First-principles data

wurtzite ZnO in P63mc, vanadium (V, which isn't a vacancy) on Zn's site, net spin 1 μB at charge +2 and 2 μB at charge +1 | DD-r²SCAN (remark: from an extrapolated curve; such barriers missed their lab check, and real ones can be far lower) | classical barrier for electron capture at charge state +2 (configuration-coordinate diagram) 0.06 eV
layered hexagonal GaN co-doped with 12.5 cat% Mg and 12.5 cat% Ge, held flat, cell and ions relaxed to zero stress, single Ga<sub>36</sub>Mg<sub>6</sub>Ge<sub>6</sub>N<sub>48</sub> SQS cell | r²SCAN+rVV10 | mean Ga charge state from Bader partitioning, positive for electron loss 1.70 e | mean Ge charge state from Bader partitioning, positive for electron loss 2.10 e | mean Mg charge state from Bader partitioning, positive for electron loss 1.71 e | mean N charge state from Bader partitioning, positive for electron loss -1.75 e
GaF<sub>3</sub>(01-12) at its fivefold site, reaction Ga* + 3 F* + Hdmae(g) → Ga vacancy + GaF2(dmae)(g) + HF(g) (dmae = 2-dimethylaminoethoxide) at a top Ga atom (originally bonded to 5 F), periodic surface cell, 2.01 nm² in area | RPBE//r²SCAN+rVV10 (remark: r2SCAN+rVV10 missed its lab check on which materials etch) | overall reaction energy per removed atom 1.64 eV
sinoite (Si<sub>2</sub>N<sub>2</sub>O), interstitial Cu (Cu<sub>i</sub>) diffusion, path: the lowest for long-range travel along one line, charge 0 | r2SCAN (remark: the supercell may bias an open shell's anisotropy; not checked against measurements) | migration barrier at a hydrostatic volumetric strain of -1.5% 0.289 eV | migration barrier at a hydrostatic volumetric strain of +1.5% 0.264 eV | E<sub>m</sub> at -2% biaxial (001) in-plane strain 0.385 eV | E<sub>m</sub> at +2% biaxial (001) in-plane strain 0.195 eV | migration energy at -1% strain under uniaxial stress along [100] 0.298 eV | migration energy at +1% strain under uniaxial stress along [100] 0.267 eV